{"compound": "Si(001) with an overlayer of SiO2 (model 2)", "system": "mean line of the regular Si atoms inside the amorphous SiO2 in a stack", "method": "PBEsol ΔSCF on HSE06 geometries", "remark": "one small model of the interface; the frozen core made Si's shifts 12% too large in test molecules; includes this model's interface dipole", "core-level shift (CLS) of Si 2p from its mean binding energy at interior sites of the silicon layer [eV]": 3.80}
{"compound": "diamond cubic Si", "space_group": "Fd-3m", "system": "In on Si's site next to S on Si's site, charge +1, atom: Si with 3 Si at 2.35 to 2.37 Å and 1 S at 2.36 Å, 2.4 Å from the defect", "method": "HSE06 ΔSCF on r2SCAN geometries", "remark": "such values missed their lab check; one k-point can split like atoms by about 0.3 eV; the frozen core may make Si's shifts 10 to 20% too large", "change in silicon 2p binding energy from its perfect-crystal value [eV]": 1.38}
{"compound": "SiO2 on the polar faces of 4H-SiC (model 4)", "system": "Si atom (bonded to 4 C at 1.85 to 1.89 Å; 1.9 Å from the defect's centre; 1.4 Å into the 4H-SiC from the interface at the C face (000-1) of 4H-SiC) at a C dangling bond (backed by three Si) (charge 0; spin moment 1 μB; 0.9 Å into the 4H-SiC from the interface at the C face (000-1) of 4H-SiC) in a stack", "method": "r2SCAN ΔSCF on HSE06 geometries", "remark": "atoms' shifts narrowly missed their lab check; one small model of the interface; the mean of any spin-split line; the frozen core made Si's shifts 12% too large in test molecules", "Si 2p binding energy shift with respect to the same atom without the defect [eV]": -0.08}
{"compound": "monoclinic HfO2", "space_group": "P21/c", "system": "Mg on Hf's site next to Si on Hf's site, charge -2, atom: Si with 4 O at 1.64 to 1.70 Å, part of the defect", "method": "PBEsol ΔSCF on r2SCAN geometries", "remark": "such values missed their lab check; the frozen core may make Si's shifts 10 to 20% too large", "Si 2p core-level shift with respect to Si_Hf in the 0 charge state [eV]": -0.68}